First-principles data

r2SCAN run on HfZrTiNiPd3As4 (Pm, monoclinic) finished: Hf-site Vzz = 10.7 ×10²¹ V/m², Hf-site field-gradient asymmetry parameter = 0.40, Hf NQCC (absolute value) = 870 MHz, highest Hf NQR frequency = 183 MHz, Zr-site Vzz = -2.60 ×10²¹ V/m², Zr-site field-gradient asymmetry parameter = 0.20
r2SCAN+U run on Ca2WMoO6 (C2/m) finished: Mo-site Vzz = 5.33 ×10²¹ V/m², Mo-site field-gradient asymmetry parameter = 0.34, Mo NQCC (absolute value) = 2.83 MHz, highest Mo NQR frequency = 0.832 MHz